Simulation summary

Formula; Space group; System; Theory; Remark; Result
ScAlO3; R32; Mg substituting for Al, 25% Mg; AM05; doubtful: a missing or small moment may come from starting with too little spin, or none; "net spin moment of the cell 0.000 μB; largest spin moment on one atom 0.000 μB"
ordered Ta0.5Nb0.5S2; -; atomically thin sheet; GGA-PBE; doubtful; density of states within about 0.4 eV of the Fermi level 0.619 states/eV per atom